Computed values

reaction Rh(MeCp)(chd)* → Rh(MeCp)* + chd* on Rh(211) precovered with 11.2 H per nm², 1.78 nm² cell, chd: 1,3-cyclohexadiene; RPBE//rev-vdW-DF2 (remark: an adsorbate's ring lies on the surface, and has nearly left its metal; DFT didn't follow the whole path; an earlier saddle may be higher; the reactant is unbound in this method, so this means little); activation barrier from the adsorbed reactant 0.91 eV
the reaction CH3CHO* → CH3CO* + H* on Al/Cu-terminated η2-CuAl(001) (axes b < c < a); RPBE//rev-vdW-DF2; activation barrier from the adsorbed reactant 0.70 eV; energy of the transition state relative to the gas-phase reactant -0.52 eV